Computed values

At the r²SCAN+rVV10 level, the reaction SiCl4(g) → SiCl3* + Cl* (dissociative adsorption) at the two atoms of one dimer (bare Si and bare Si) on Si(001) 2x1 (rest of the surface covered with Cl) (periodic cell with a 2.36 nm² cross section) (remark: so low a frequency is only rough) shows a transition-state ν_imag (lower bound) of 126 cm-1.
At the r²SCAN+rVV10 level, the reaction O-H* + SiMe3(OMe) + H2O → O-SiMe3* + MeOH + H2O (first ligand exchange) on OH-terminated α-cristobalite SiO2(101), 4.9 single SiOH/nm² (1.63 nm² slab cell) shows a lower bound on the magnitude of the imaginary frequency at the transition state of 84 cm-1.
At the r²SCAN+rVV10 level, the reaction Si2H5* + H* → SiH2* + SiH4(g) (elimination from an adsorbed fragment; the group's SiH3 leaves with the other site's H, and its Si atom bonds to that site) at two bonded surface atoms (Ge-Si2H5 and Ge-H) on otherwise hydrogen-terminated Si(110) surface (periodic cell with a 1.25 nm² cross section) (remark: so low a frequency is only rough) shows a transition-state ν_imag (lower bound) of 136 cm-1.